At the r2SCAN level, MgPd2Au6 [#136] shows a real part ε1 of the complex permittivity for 633 nm light of -7.8 and an imaginary part of the relative permittivity at 633 nm of 12. According to r2SCAN, ZrSi2 (zirconium disilicide) [#70] has a Si–Si nearest-neighbor distance of 2.62 Å and a distance between the nearest zirconium and silicon atoms of 2.71 Å. According to r2SCAN, Li4Ge [#198] has a main component Vzz of the EFG tensor at Ge of -1.42 ×10²¹ V/m², a Ge quadrupolar asymmetry parameter ηQ of 0.00, a magnitude of the Ge quadrupole coupling constant of 6.73 MHz and a highest pure quadrupole resonance frequency of germanium of 1.12 MHz. At the r²SCAN+rVV10 level, BaMg2MnTe4 [#63] shows a m*h,∥c of 0.41 m₀, an effective mass of holes in the a direction of 2.0 m₀ and an effective mass of holes in the b direction of 3.3 m₀.